First-principles data

Zr2Ni4AlSb [#164] by r2SCAN => zirconium 4d density of states at the Fermi energy per eV per zirconium atom 0.73, nickel 3d density of states at the Fermi energy per eV per nickel atom 0.50, aluminum 3p density of states at the Fermi energy per eV per aluminum atom 0.23, antimony 5s density of states at the Fermi energy per eV per antimony atom 0.017, antimony 5p density of states at the Fermi energy per eV per antimony atom 0.35
MgZr4Cu [#123] by r2SCAN => zirconium 4d density of states at the Fermi energy per eV per zirconium atom 0.72, copper 3d density of states at the Fermi energy per eV per copper atom 0.080
MnPtZn4 [#11] by r2SCAN => manganese 3d density of states at the Fermi energy per eV per manganese atom 0.56, platinum 5d density of states at the Fermi energy per eV per platinum atom 0.16, zinc 3d density of states at the Fermi energy per eV per zinc atom 0.007
Ca2ScS3 [#164] by r2SCAN => calcium 3d density of states at the Fermi energy per eV per calcium atom 0.16, scandium 3d density of states at the Fermi energy per eV per scandium atom 1.14, sulfur 3p density of states at the Fermi energy per eV per sulfur atom 0.035
ordered CoGa0.75Al0.25 [#123] by r2SCAN => cobalt 3d density of states at the Fermi energy per eV per cobalt atom 0.43, gallium 4s density of states at the Fermi energy per eV per gallium atom 0.010, gallium 4p density of states at the Fermi energy per eV per gallium atom 0.11, aluminum 3p density of states at the Fermi energy per eV per aluminum atom 0.10
BaCu9Si4 [#140] by r2SCAN => barium 5d density of states at the Fermi energy per eV per barium atom 0.31, copper 3d density of states at the Fermi energy per eV per copper atom 0.054, silicon 3p density of states at the Fermi energy per eV per silicon atom 0.20
Cu6OF11 [#1] by r2SCAN => copper 3d density of states at the Fermi energy per eV per copper atom 0.12, oxygen 2p density of states at the Fermi energy per eV per oxygen atom 0.11, fluorine 2p density of states at the Fermi energy per eV per fluorine atom 0.020
ScRuAl2 [#11] by r2SCAN => scandium 3d density of states at the Fermi energy per eV per scandium atom 0.48, ruthenium 4d density of states at the Fermi energy per eV per ruthenium atom 0.53, aluminum 3p density of states at the Fermi energy per eV per aluminum atom 0.26
RuAgSb6 [#12] by r2SCAN+rVV10 => ruthenium 4d density of states at the Fermi energy per eV per ruthenium atom 0.63, silver 4d density of states at the Fermi energy per eV per silver atom 0.21, antimony 5s density of states at the Fermi energy per eV per antimony atom 0.059, antimony 5p density of states at the Fermi energy per eV per antimony atom 0.36
Mg2Ru2Si [#127] by r2SCAN => ruthenium 4d density of states at the Fermi energy per eV per ruthenium atom 1.18, silicon 3p density of states at the Fermi energy per eV per silicon atom 0.10
YZr5 [#38] by r2SCAN => yttrium 4d density of states at the Fermi energy per eV per yttrium atom 0.43, zirconium 4d density of states at the Fermi energy per eV per zirconium atom 0.60
La2RhPd3In2 [#156] by r2SCAN => lanthanum 5d density of states at the Fermi energy per eV per lanthanum atom 0.62, lanthanum 4f density of states at the Fermi energy per eV per lanthanum atom 0.060, rhodium 4d density of states at the Fermi energy per eV per rhodium atom 0.37, palladium 4d density of states at the Fermi energy per eV per palladium atom 0.15, indium 5s density of states at the Fermi energy per eV per indium atom 0.044, indium 5p density of states at the Fermi energy per eV per indium atom 0.52
CaInBi2 [#123] by r2SCAN+rVV10 => calcium 3d density of states at the Fermi energy per eV per calcium atom 0.23, indium 5s density of states at the Fermi energy per eV per indium atom 0.14, indium 5p density of states at the Fermi energy per eV per indium atom 0.21, bismuth 6s density of states at the Fermi energy per eV per bismuth atom 0.030, bismuth 6p density of states at the Fermi energy per eV per bismuth atom 0.44
Tb3Os [#62] by r2SCAN => terbium 5d density of states at the Fermi energy per eV per terbium atom 0.61, osmium 5d density of states at the Fermi energy per eV per osmium atom 0.27
Y2CoPtSi4 [#38] by r2SCAN => yttrium 4d density of states at the Fermi energy per eV per yttrium atom 0.52, cobalt 3d density of states at the Fermi energy per eV per cobalt atom 0.64, platinum 5d density of states at the Fermi energy per eV per platinum atom 0.17, silicon 3p density of states at the Fermi energy per eV per silicon atom 0.23
LaAg6Zn6 [Immm] by r2SCAN => lanthanum 5d density of states at the Fermi energy per eV per lanthanum atom 1.23, lanthanum 4f density of states at the Fermi energy per eV per lanthanum atom 0.092, silver 4d density of states at the Fermi energy per eV per silver atom 0.046, zinc 3d density of states at the Fermi energy per eV per zinc atom 0.008
Ce2PdIn8 [#123] by r2SCAN => cerium 5d density of states at the Fermi energy per eV per cerium atom 0.46, cerium 4f density of states at the Fermi energy per eV per cerium atom 0.89, palladium 4d density of states at the Fermi energy per eV per palladium atom 0.16, indium 5s density of states at the Fermi energy per eV per indium atom 0.066, indium 5p density of states at the Fermi energy per eV per indium atom 0.24
CaScPt2Al [I-4m2] by r2SCAN => calcium 3d density of states at the Fermi energy per eV per calcium atom 0.33, scandium 3d density of states at the Fermi energy per eV per scandium atom 0.59, platinum 5d density of states at the Fermi energy per eV per platinum atom 0.16, aluminum 3p density of states at the Fermi energy per eV per aluminum atom 0.53
TiCoNiGe [#216] by r2SCAN => titanium 3d density of states at the Fermi energy per eV per titanium atom 0.53, cobalt 3d density of states at the Fermi energy per eV per cobalt atom 0.45, nickel 3d density of states at the Fermi energy per eV per nickel atom 0.54, germanium 4s density of states at the Fermi energy per eV per germanium atom 0.012, germanium 4p density of states at the Fermi energy per eV per germanium atom 0.12